tetragonal AlNi12P3 (space group P4/mmm), +0.8% (100) biaxial strain | DFT-HSE06 | calculated band-gap energy: 0.00 eV
monoclinic PdSe3Si (space group C2/m), +1% strain applied along the [100] axis | GW (G0W0@r²SCAN) | calculated direct gap E_g,dir: 2.304 eV
NbNiCo2 (space group P4/mmm) | PET-OMat-S (machine-learned potential) | cell volume per atom: 12.2 Å3/atom
tetragonal AuPd5 (space group P4/mmm) | HSE03 | DOS near E_F (about ±0.2 eV): 1.179 states/eV per atom
orthorhombic CoFeIr2 (space group Pmmn), +2% (001) biaxial strain | PBEsol+SOC | DOS near E_F (about ±0.2 eV): 1.257 states/eV per atom | largest on-site spin moment: 2.073 Bohr magnetons | maximum absolute site-resolved orbital moment m_orb: 0.097 Bohr magnetons
SiGe4 (space group R-3m) | DFT-r2SCAN | cell volume per atom: 22.2 Å3/atom
tetragonal GdMnRuSi2 (space group I-4m2) | PET-OMat-S (machine-learned potential) | G_H: 76.30 GPa | aggregate Young's modulus Y (VRH): 194.3 GPa | C11: 223.5 GPa | C12: 105.3 GPa | C13: 100.5 GPa | C33: 227.4 GPa
Zr2WAl2 (space group P4/mbm), on the lattice of Zr2WSi2 | DFT-r2SCAN | DOS near E_F (about ±0.2 eV): 0.643 states/eV per atom